DFT results

With HSE06 on r2SCAN geometries, we obtain for a Zn atom (bonded to 4 O; 3.83 Å from the defect) at an O vacancy (charge 0; the missing O was bonded to 1 In, 1 Ga and 2 Zn; nearest metals Zn at 1.5 Å, Ga at 2.0 Å, Zn at 2.3 Å, In at 2.9 Å and Ga at 3.3 Å) in amorphous InGaZnO4 (remark: such values missed their lab check; a learned potential made the glass) a ⁶⁷Zn quadrupole coupling constant (C_Q) of 20.5 MHz.

With HSE06 on r2SCAN geometries, we obtain for a Zn atom (bonded to 4 O at 1.95 to 2.08 Å) in In-Ga-Zn oxide (amorphous, 1:1:2 metal atomic ratio) (non-defective cell, melt-quench realization 6) (remark: such values missed their lab check; a learned potential made the glass) a ⁶⁷Zn quadrupole coupling constant (C_Q) of 17.9 MHz.